First-principles data

zinc-blende Si0.5Ge0.5 [F-43m], substitutional Au on the Si site, an ordered alloy, charge +1, spin 1, about C1 symmetry, nucleus: Ge with 3 Si at 2.39 to 2.40 Å and 1 Au at 2.50 Å, 2.5 Å from the atom with the most spin | hybrid DFT (HSE06) (remark: the ground state is unsure; the isotropic part lacks core polarization) | smallest-magnitude principal value of the ⁷³Ge hyperfine tensor -12.3 MHz | ⁷³Ge hyperfine principal value A_2 (ordered by magnitude) -12.9 MHz | ⁷³Ge A-tensor eigenvalue of largest magnitude -33.8 MHz
rutile GeO2 [P42/mnm], substitutional Tc on the Ge site, charge +1, spin 1, about C2h symmetry, nucleus: Ge with 6 O at 1.85 to 1.91 Å, 3.48 Å from the atom with the most spin, mean of 4 alike | hybrid DFT (HSE06) (remark: the ground state is unsure; the isotropic part lacks core polarization) | smallest-magnitude principal value of the ⁷³Ge hyperfine tensor -1.77 MHz | ⁷³Ge hyperfine principal value A_2 (ordered by magnitude) -1.78 MHz | ⁷³Ge A-tensor eigenvalue of largest magnitude -2.37 MHz